Calculated properties

We ran HSE06 on Co1 Nb2 (space group I4/mcm, #140) (+3% biaxial strain parallel to (110), zero out-of-plane strain) and found that its calculated band-gap energy is 0.00 eV.

We ran TM on D022 TaPt3 (space group I4/mmm) and found that its calculated band-gap energy is 0.00 eV.

We ran PBEsol on Zn5Si (space group P-62m) (on the lattice of Cu5Si) and found that its calculated band-gap energy is 0.00 eV.

When YHBrI (space group P63mc) (+1% uniaxial strain along [0001]) is calculated with rVV10, the calculated band-gap energy is 3.00 eV.

When HfTaRh2 (space group P-1) is calculated with WC, the calculated band-gap energy is 0.00 eV.

When HfCoCuAl (space group Pmm2) is calculated with HSE06, the calculated band-gap energy is 0.00 eV.

When Al1 B2 N3 (space group P6_3mc, #186) (P = 4 GPa) is calculated with WC, the calculated band-gap energy is 3.77 eV.

When I4 In1 K3 (space group I4/mmm, #139) (+2% [100] uniaxial strain) is calculated with mTASK, the calculated band-gap energy is 3.85 eV.